Computed values

Compound & Symmetry & System & Theory & Remark & Result \\
\hline
wurtzite AlN & P63mc & B on Al's site next to Li on Al's site, charge -1, spin 1/2, about C1 symmetry, nucleus: N with 4 Al at 1.88 to 1.90 Å, 2.93 Å from the atom with the most spin & DFT-HSE06 & - & principal ¹⁴N hyperfine value (smallest in size) 0.47 MHz; principal ¹⁴N hyperfine value (middle in size) 0.48 MHz; principal ¹⁴N hyperfine value (largest in size) 4.76 MHz; core-polarization part of the isotropic ¹⁴N hyperfine coupling -1.24 MHz \\
Pd_3 supported on β-Si3N4 (10-10) with 4.5 NH2 per nm² and 4.5 NH per nm² & - & without surface reaction & r2SCAN+rVV10 & this method missed its lab check; may include a change of the surface itself; the flat form isn't level & energy of the heaped or upright form less the flat-lying form 0.02 eV \\
F-43m AlP host with silicon incorporated at 1.56% of the aluminum lattice positions (3.8×10²⁰ cm⁻³) & - & periodic neutral impurities, r2SCAN lattice of the undoped host, spin-orbit coupling neglected & DFT-r2SCAN & not checked against measurements & Fermi level above the conduction band edge 0.220 eV \\
aqueous cleavage of the Ge-O bond of GeH2(GeH3)-OH (a cluster model of germanium) by OH⁻ & - & plus 3 explicit H2O, etchant conc. 1 M, proceeding associatively & LC-ωPBE-D3(BJ)/SMD//B3LYP-D4 & this method missed its lab check; the change with temperature is unreliable & log10 of the Eyring rate per bond in s⁻¹ (80 °C, 1 mol/L of etchant) 4.6 \\
WSe2 6-layer with stacking sequence AbA/BcB/AbA/CaC/BcB/CaC & - & stacking written from the bottom layer up, anion sites capitalized & HSE06-D3(BJ) on r2SCAN+rVV10 geometries & not checked against measurements & electrostatic potential step (vacuum above minus below) 48.4 mV; out-of-plane 2D polarization (positive upward) 0.429 pC/m \\
OH-terminated α-cristobalite SiO2(101) with 4.9 single Si-OH groups per nm² & - & band of the Si-O stretch of O bonded to Mg and Si (one mode per cell) at the reacting site after the step Mg-O-H* + HfCl4 → Mg-O-HfCl3* + HCl (earlier: MgCp2 binds at O-H and loses Cp as CpH, then H2O replaces the grafted group's Cp with OH, releasing CpH), cell area 1.6 nm² & DFT-PBEsol & not checked against measurements; the product may have lower forms & infrared intensity (per cell, field normal to the surface) 140 km/mol \\
abstraction reaction SiF4 + SiCl3 → SiF3 + SiCl3F in the gas phase & - & - & transition-state theory with Eckart tunneling on ωB97M-V//ωB97X-D3(BJ) & - & log10 of the rate constant in cm³ molecule⁻¹ s⁻¹ (100 °C, high-pressure limit) -31.9; log10 of the rate constant in cm³ molecule⁻¹ s⁻¹ (200 °C, high-pressure limit) -28.1; log10 of the rate constant in cm³ molecule⁻¹ s⁻¹ (300 °C, high-pressure limit) -25.6; log10 of the rate constant in cm³ molecule⁻¹ s⁻¹ (400 °C, high-pressure limit) -23.8 \\
MgZnSe2 & P-4m2, No. 115 & vanadium-on-Zn substitution, ordered alloy & DD-RSH-CAM & this method missed its lab check on levels & zero phonon line (electron capture at charge +1) 2.15 eV; relaxation energy (electron capture at charge +1) 0.58 eV; mean phonon energy (electron capture at charge +1) 28 meV; lower bound on the Huang Rhys factor (electron capture at charge +1) 20.8; classical barrier to nonradiative capture (electron capture at charge +1) 1.07 eV; emission peak if radiative (electron capture at charge +1) 1.57 eV \\
V_O + H near the interface of a-ZrO2 on a-SiO2 & - & depth in a-ZrO2 = 0.3 Å, relative to interface 1 & DFT-r2SCAN & one site in one model; a metastable level in HSE06; includes a wider rearrangement of the stack; its depth differs with its charge; the same calculation in HSE06 missed its lab check & transition level above valence band of amorphous ZrO2 (0/-1) 2.74 eV \\
Ga7AlAs8 & F-43m, No. 216 & Nb-on-Ga substitution, atomically ordered alloy, substitution at the 4a Wyckoff site, 4 neighbouring As atoms, average site–As distance 2.46 Å & DD-RSH-CAM & - & zero phonon line (electron capture at charge +1) 1.36 eV; relaxation energy (electron capture at charge +1) 0.10 eV; mean phonon energy (electron capture at charge +1) 27 meV; lower bound on the Huang Rhys factor (electron capture at charge +1) 3.8; classical barrier to nonradiative capture (electron capture at charge +1) 3.83 eV; emission peak if radiative (electron capture at charge +1) 1.26 eV \\
Ca/Mo co-substituted Pca2₁ ZrO2 (Ca on 6.25% of cation sites, Mo on 6.25% of cation sites) & - & unstressed, disorder represented by a single Zr28Ca2Mo2O64 quasirandom cell & DFT (LDA) & not checked against measurements & mean optical permittivity 5.70 \\
amorphous oxide with a metal composition of In:Ga:Zn = 5:1:3 & - & O atom (neighbours Ga at 1.82 Å (which has 3 O), Ga at 1.83 Å (4 O), Zn at 2.08 Å (5 O); 3.19 Å from the defect) at an O vacancy holding one H (charge 0; as H on metal; the missing O was bonded to 1 Ga and 2 Zn; nearest metals Zn at 1.6 Å, Zn at 2.0 Å, Ga at 2.3 Å, In at 3.1 Å and Ga at 3.4 Å) & LAK on r2SCAN geometries & a learned potential made the glass; it may ionize in a larger cell; this form is never the stable one in HSE06 & net s spin on the atom (in its PAW sphere) 0.006 electrons; net p spin on the atom (in its PAW sphere) 0.043 electrons \\
gaseous InBr & - & name: indium monobromide & binary-encounter-Bethe (BEB) theory on G0W0 levels//ωB97X-D3(BJ) & this method missed its lab check & peak total electron-impact ionization cross section 9.27 Å² \\
amorphous Al2O3 on amorphous InGa3Zn2O8 & - & O atom (bonded to 3 Al at 1.80 to 2.01 Å; 5.1 Å from the defect's centre; 3.2 Å into the amorphous Al2O3 from the interface) at an O vacancy (charge +2; 1.2 Å into the amorphous Al2O3 from the interface) in a stack & PBEsol ΔSCF on HSE06 geometries & atoms' shifts narrowly missed their lab check; one small model of the interface; includes a wider rearrangement of the stack; atoms move off their sites & core-level O 1s binding-energy shift (relative to the same atom without the defect) 0.90 eV; initial-state part of the O 1s shift (relative to the same atom without the defect) 1.06 eV; final-state (screening) part of the O 1s shift (relative to the same atom without the defect) -0.16 eV \\
zinc-blende BAs & - & Cu-on-B substitution, N↑ − N↓ equivalent to 1 μB at q = -1 and 0 μB at q = -2 & DFT-HSE06 & - & mass-weighted displacement ΔQ between the charge states (-1/-2) 1.30 amu^½ Å; largest displacement of an atom between the charge states (-1/-2) 0.06 Å \\
parallel bilayer of H-WTe2 on SnS2 sliding from AbC AbA to AbC BcB stacking & - & stacking sequence read from the bottom up, capital letters denote anions, lattice-matched by strain & DFT (LDA) & not checked against measurements; rough, as the gap is nearly or fully closed; the LDA lacks long-range dispersion & interlayer binding energy (in AbC BcB stacking) 14.07 meV/Å² \\